Computed values

[r2SCAN meta-GGA] Cu [Fm-3m], H interstitial defect, H2 partial pressure of 1 bar, provided no compound precipitates: log10 of the hydrogen solubility (atoms per host atom) at 100 °C = -8.9, log10 of the hydrogen solubility (atoms per host atom) at 400 °C = -6.4, log10 of the hydrogen solubility (atoms per host atom) at 800 °C = -5.2
[r2SCAN+rVV10 on rescaled r2SCAN geometries] TaN [P-6m2], H interstitial defect, H2 partial pressure of 1 bar, provided no compound precipitates (remark: not checked against measurements): log10 of the hydrogen solubility (atoms per host atom) at 100 °C = -17.4, log10 of the hydrogen solubility (atoms per host atom) at 400 °C = -11.4, log10 of the hydrogen solubility (atoms per host atom) at 800 °C = -8.7